[r2SCAN+rVV10] Cl on Se's site in free-standing monolayer WSe2 (2H) under 2% biaxial compression (remark: not checked against measurements): formation energy of the neutral defect relative to gas-phase Cl2 and solid Se = 1.04 eV
[r2SCAN+rVV10] single-atom Ni adsorbate on free-standing monolayer 2H-WS2 at −2% biaxial strain (remark: not checked against measurements): formation energy of the neutral defect relative to bulk fcc Ni = 1.93 eV